{"formula": "an O vacancy with added S near the interface of amorphous ZrO2 on amorphous Al2O3", "case": "0.1 Å into the amorphous Al2O3 from interface 1", "xc": "TASK", "remark": "one site in one model; the same calculation in HSE06 missed its lab check", "thermodynamic charge-state transition energy (+2/0) measured from the valence band top of amorphous ZrO2 [eV]": 1.56}